Computed values

With dielectric-dependent PBE0, we obtain for the 4H-SiC–a-Si0.9Al0.1N1.3 interface (remark: a learned potential made the glass) a calculated Eg of the dielectric of 4.741 eV.

With r2SCAN+rVV10 with HSE06 band edges, we obtain for a tetragonal CdZnTe2(100) [zincblende (110)]/orthorhombic ScAlN2(100) [wurtzite (11-20)] stack a valence-band edge of the film above that of the substrate of 0.49 eV and a conduction-band edge of the film above that of the substrate of -2.19 eV.

With r2SCAN+rVV10 with HSE06 band edges, we obtain for a monoclinic magnesium tungstate (010)/orthorhombic Si2CN4(100) stack a valence-band edge of the film above that of the substrate of -1.95 eV and a conduction-band edge of the film above that of the substrate of -2.90 eV.

Calculations on crystalline NbScN2 on top of a-Al2O3, with 2 O/nm² at the interface with DFT-r2SCAN (remark: a learned potential made the glass; this method failed its lab check) yield a Φm,eff of 4.611 eV.